{"compound": "Zr3NbC4", "space_group": "R-3m", "system": "+1% biaxial strain in the (0001) plane, other dimensions held", "method": "DFT (PBE)", "average nearest-neighbor distance [Å]": 2.327, "smallest first-neighbour distance of niobium [Å]": 2.290, "first-shell Nb bond distance (max.) [Å]": 2.290}
{"compound": "Al8Te4Se3S", "space_group": "P3m1", "system": "on the lattice of Ga8Te4Se3S", "method": "r2SCAN+D3(BJ)", "average nearest-neighbor distance [Å]": 2.525, "average Al-site bond length (4 nearest neighbors) [Å]": 2.545}
{"compound": "Mg3CuO4", "space_group": "Pm-3m, No. 221", "system": "on the lattice of Mg3CdO4", "method": "DFT (PBEsol)", "average nearest-neighbor distance [Å]": 2.199, "average Cu-site bond length (6 nearest neighbors) [Å]": 2.199}
{"compound": "PtTi", "space_group": "P4/mmm", "system": "on the lattice of PtFe", "method": "DFT (PBEsol)", "average nearest-neighbor distance [Å]": 2.625, "average Ti-site bond length (10 nearest neighbors) [Å]": 2.640}